Calculated properties

r²SCAN predicts that tantalum impurity at the (112̄2)[11̄00] symmetric tilt boundary in hexagonal close-packed ruthenium (most stable site, one solute atom per 0.95 nm²) has a closest Ta-Ru separation at the solute atom of 2.67 Å, a Ta solute charge from Bader analysis of 1.41 e and a Voronoi volume of the Ta solute of 14.8 Å^3.